First-principles data

Crystal & Space group & Case & Method & Remark & Work function φ [eV] \\
\hline
V$_2$Ru intermetallic & P$\bar{3}$m1, no. 164 & (11$\bar{2}$0) surface, 8.4 Å slab & HSE06 hybrid DFT & - & 4.76 \\
scandium gallium aluminum nitride (Sc$_4$GaAlN$_2$) & P$\bar{6}$m2, no. 187 & (11$\bar{2}$0) surface, 6.4 Å slab & HSE06 hybrid DFT & - & 2.88 \\
Nb2RuSi2 & P4/mbm & (100) surface, 9.1 Å film & HSE06 hybrid DFT & doubtful: the k-mesh, or the interpolation on it, may be too coarse & 4.52 \\
Co2NiCu2 & I4mm & (110) surface, 3.5 Å film & vdW-DF-cx & - & 4.56 \\
La3 S1 Sb2(10$\bar{1}$0) & P$\bar{3}$m1, no. 164 & 7.7 Å slab & r2SCAN meta-GGA & - & 2.79 \\
C54 TiGe$_2$(010) & - & 6.4 Å slab & DFT-LDA & - & 4.68 \\
lanthanum zirconium telluride (LaZrTe$_3$) & C2/m, no. 12 & (001) surface, 9.4 Å slab & r2SCAN meta-GGA & - & 4.53 \\
Mn$_2$Pd$_6$Ag intermetallic & C2/m, no. 12 & (001) surface, 7.8 Å slab & HSE03 & not the ground state & 4.72 \\